Computed values

formula  space group  theory  result
BaAgP3O9  P212121, #19  DFT-r2SCAN  number of electrons in occupied 4d states per Ag atom 10; VBM-referenced center of mass of the occupied Ag 4d partial DOS -0.94 eV; number of electrons in occupied 5p states per Ba atom 6.0; VBM-referenced center of mass of the occupied Ba 5p partial DOS -11.18 eV; number of electrons in occupied 3p states per P atom 1.2; VBM-referenced center of mass of the occupied P 3p partial DOS -6.99 eV
Mg3RhPd2Ga3 intermetallic  P-62m, #189  DFT-r2SCAN  number of electrons in occupied 4d states per Rh atom 8.5; occupied Rh 4d band center relative to the Fermi level -2.73 eV; number of electrons in occupied 4d states per Pd atom 9.5; occupied Pd 4d band center relative to the Fermi level -3.34 eV; number of electrons in occupied 4s states per Ga atom 1.3; occupied Ga 4s band center relative to the Fermi level -6.53 eV
Sr4TlSn3 intermetallic  Pmm2, #25  DFT-r2SCAN  number of electrons in occupied 5p states per Sn atom 3.6; occupied Sn 5p band center relative to the Fermi level -1.85 eV
potassium sodium cerium oxide (K4NaCe3O8)  R-3m, #166  r²SCAN+U  number of electrons in occupied 3p states per K atom 5.9; occupied K 3p band center relative to the Fermi level -14.74 eV; number of electrons in occupied 5d states per Ce atom 1.4; occupied Ce 5d band center relative to the Fermi level -4.13 eV; number of electrons in occupied 4f states per Ce atom 0.9; occupied Ce 4f band center relative to the Fermi level -2.02 eV
CoSc7I12  R-3  r²SCAN+rVV10  number of electrons in occupied 3d states per Co atom 7.8; VBM-referenced center of mass of the occupied Co 3d partial DOS -1.83 eV; number of electrons in occupied 3d states per Sc atom 1.8; VBM-referenced center of mass of the occupied Sc 3d partial DOS -2.25 eV; number of electrons in occupied 5p states per I atom 5.4; VBM-referenced center of mass of the occupied I 5p partial DOS -3.87 eV
Ba2Pd6CuSi  C2/m  DFT-r2SCAN  number of electrons in occupied 3p states per Si atom 2.8; occupied Si 3p band center relative to the Fermi level -3.67 eV
KBi3O4I2  Amm2, #38  DFT-r2SCAN  number of electrons in occupied 2p states per O atom 5.0; VBM-referenced center of mass of the occupied O 2p partial DOS -2.70 eV; number of electrons in occupied 5p states per I atom 5.5; VBM-referenced center of mass of the occupied I 5p partial DOS -1.24 eV
lithium barium arsenide (Li5Ba2As3)  Cmc21, #36  DFT-r2SCAN  number of electrons in occupied 5p states per Ba atom 6.0; VBM-referenced center of mass of the occupied Ba 5p partial DOS -13.36 eV; number of electrons in occupied 4s states per As atom 1.7; VBM-referenced center of mass of the occupied As 4s partial DOS -9.36 eV; number of electrons in occupied 4p states per As atom 4.9; VBM-referenced center of mass of the occupied As 4p partial DOS -1.35 eV
sodium lead fluoride (Na2PbF4)  Fd-3m, #227  DFT-r2SCAN  number of electrons in occupied 6s states per Pb atom 1.9; VBM-referenced center of mass of the occupied Pb 6s partial DOS -4.73 eV; number of electrons in occupied 6p states per Pb atom 0.7; VBM-referenced center of mass of the occupied Pb 6p partial DOS -3.04 eV; number of electrons in occupied 2p states per F atom 5.7; VBM-referenced center of mass of the occupied F 2p partial DOS -2.38 eV
BaGeS3  P21/c, #14  r²SCAN+rVV10  number of electrons in occupied 5p states per Ba atom 6.0; VBM-referenced center of mass of the occupied Ba 5p partial DOS -11.78 eV; number of electrons in occupied 4s states per Ge atom 1.2; VBM-referenced center of mass of the occupied Ge 4s partial DOS -9.77 eV; number of electrons in occupied 4p states per Ge atom 2.2; number of electrons in occupied 3p states per S atom 4.8
barium lanthanum platinum boride (BaLaPt8B2)  P6/mmm, #191  DFT-r2SCAN  number of electrons in occupied 5d states per Pt atom 9.0; occupied Pt 5d band center relative to the Fermi level -3.38 eV; number of electrons in occupied 2p states per B atom 2.6; occupied B 2p band center relative to the Fermi level -5.11 eV
strontium palladium gold antimonide (Sr2PdAuSb2)  P-6m2, #187  r²SCAN+rVV10  number of electrons in occupied 4d states per Pd atom 9.5; occupied Pd 4d band center relative to the Fermi level -2.50 eV; number of electrons in occupied 5d states per Au atom 9.7; occupied Au 5d band center relative to the Fermi level -4.75 eV; number of electrons in occupied 5s states per Sb atom 1.7; occupied Sb 5s band center relative to the Fermi level -9.28 eV
Ga3BN4  Cm, #8  DFT-r2SCAN  number of electrons in occupied 2p states per N atom 4.2; VBM-referenced center of mass of the occupied N 2p partial DOS -3.38 eV
silver lead neptunium bromide (Ag2PbNpBr8)  P-1, #2  r²SCAN+U  number of electrons in occupied 5f states per Np atom 3.8; VBM-referenced center of mass of the occupied Np 5f partial DOS -1.96 eV; number of electrons in occupied 4p states per Br atom 5.3; VBM-referenced center of mass of the occupied Br 4p partial DOS -2.35 eV
Na3Bi(BO3)(PO4)  P21/m, #11  DFT-r2SCAN  number of electrons in occupied 3p states per P atom 1.1; VBM-referenced center of mass of the occupied P 3p partial DOS -5.29 eV; number of electrons in occupied 2p states per O atom 5.1; VBM-referenced center of mass of the occupied O 2p partial DOS -2.74 eV
C14H10N2O9Re2  P-1, #2  r²SCAN+rVV10  number of electrons in occupied 2p states per C atom 2.4; VBM-referenced center of mass of the occupied C 2p partial DOS -5.57 eV; number of electrons in occupied 2p states per O atom 4.4; VBM-referenced center of mass of the occupied O 2p partial DOS -6.28 eV